First-principles data

HISS gives Mg_Ga near the a-HfO2/a-InGa3Zn2O8 interface (0.5 Å into the amorphous InGa3Zn2O8 from interface 2, at a site bonded to 4 O) (remark: one site in one model; a metastable level in HSE06; involves a charge at which the stack's own anions bond to each other; the same calculation in HSE06 missed its lab check) a defect level (+1/0) above EV of a-InGa3Zn2O8 of 2.47 eV.

HSE predicts that V_O + S near the interface of a-Al2O3 on a-InGa3Zn2O8 (0.3 Å into the amorphous InGa3Zn2O8 from interface 1) (remark: one site in one model; one charge is only metastable; the glass itself may hold the carrier; the passivant doesn't stay bonded at the defect; includes a wider rearrangement of the stack; an unsure charge correction; its depth differs with its charge; this method missed its lab check) has a defect level (+6/+5) above EV of a-InGa3Zn2O8 of 3.20 eV.